First-principles data

Na4Cu2NiF10 (P-1)
functional: DFT (r2SCAN)
formation energy from the elements: -2.47 eV/atom

BiNbO4 (Cmc2_1, orthorhombic)
functional: SCAN
formation energy from the elements: -2.08 eV/atom

Mo(N3)3 (Pm-3m), (310) surface
functional: DFT (r2SCAN)
remark: may be polar
surface energy per unit area: 0.09 J/m²

Zn3O2Se (P3)
functional: r2SCAN+rVV10
formation energy from the elements: -1.33 eV/atom

Al3C2N (P2_1/m, monoclinic)
functional: DFT (r2SCAN)
average volume per atom: 11.1 Å³ per atom

PdIn2SiSe6 (P-3m1)
functional: r2SCAN+rVV10
net spin moment: 0.00 μ_B/atom

GeS4 (Fdd2)
functional: r2SCAN+rVV10
calculated density: 2.39 g cm⁻³
decomposition energy ΔEd (compound minus competing phases): 25 meV/atom
cohesive energy Ec: 3.49 eV/atom

RbAlSiTe4 (I222)
functional: DFT (r2SCAN)
calculated electronic band gap: 1.44 eV

Ta4Mn5CoAl2 (Amm2, orthorhombic)
functional: DFT (r2SCAN)
average volume per atom: 14.1 Å³ per atom

GaMoO4 (C2/m, monoclinic)
functional: DFT (r2SCAN)
average volume per atom: 10.4 Å³ per atom

Y2Mn3Ga (R-3m, rhombohedral)
functional: DFT (r2SCAN)
calculated density: 5.72 g cm⁻³
decomposition energy ΔEd (compound minus competing phases): 57 meV/atom
cohesive energy Ec: 3.73 eV/atom
DOS(EF): 0.74 per eV per atom

LaCuSiTe4 (Cc, monoclinic)
functional: r2SCAN+rVV10
calculated density: 5.79 g cm⁻³
decomposition energy ΔEd (compound minus competing phases): 49 meV/atom
cohesive energy Ec: 4.03 eV/atom

LaVAl2 (R-3m)
functional: DFT (r2SCAN)
calculated density: 4.23 g cm⁻³
decomposition energy ΔEd (compound minus competing phases): 203 meV/atom
cohesive energy Ec: 4.18 eV/atom
DOS(EF): 0.45 per eV per atom

Sc2Pd5Bi3 (C2/m, monoclinic)
functional: r2SCAN+rVV10
net spin moment: 0.00 μ_B/atom

Cu3FeO3 (Amm2, orthorhombic)
functional: r2SCAN+U
calculated electronic band gap: 0.82 eV

LuMn4Si3N (Cmcm, orthorhombic)
functional: DFT (r2SCAN)
largest atom-resolved magnetic moment: 2.64 μB
saturation magnetisation μ_0M_s: 1.04 T

La2Pd3Cu2 (Cmcm, orthorhombic)
functional: DFT (r2SCAN)
average volume per atom: 20.2 Å³ per atom

Fe3AlO6 (Pna2_1, orthorhombic)
functional: r2SCAN+U
largest atom-resolved magnetic moment: 3.90 μB
saturation magnetisation μ_0M_s: 0.56 T
energy by which FM order is favored over the best competing order: -176 meV per magnetic atom

C28H26O4N8S14 (P-1, triclinic)
functional: HSE06+D3
formation energy from the elements: 0.01 eV/atom

Li4Lu7HfTa4O23N (P1)
functional: DFT (r2SCAN)
net spin moment: 0.00 μ_B/atom

Zn3FeO4 (P21)
functional: r2SCAN+U
largest atom-resolved magnetic moment: 3.29 μB
saturation magnetisation μ_0M_s: 0.00 T
energy by which FM order is favored over the best competing order: -47 meV per magnetic atom

MnTa9Nb2S6 (Pma2, orthorhombic)
functional: r2SCAN+rVV10
incompressibility: 153 GPa

LiRhS2 (P3m1)
functional: r2SCANh
calculated electronic band gap: 2.05 eV

S (R-3, rhombohedral)
functional: QSGW with the vertex
vertex-corrected QSGW band gap: 3.87 eV
minimum vertical gap Eg,dir at the vertex-corrected QSGW level: 3.89 eV
experimental value: S (orthorhombic, Fddd): band gap = 2.6 eV